1. 4H-SiC, Zn substitutional on C (Zn(C)), 4H structure, hexagonal C lattice site, charge-neutral, spin moment 2 μB: r2SCAN meta-GGA distance from Zn to Si (the nearest Si) 2.13 Å, stretching force constant between Zn and Si (the nearest Si) 15.4 eV/Å², distance from Zn to Si (the 2nd to 4th nearest Si) 2.17 Å, stretching force constant between Zn and Si (the 2nd to 4th nearest Si) 11.3 eV/Å²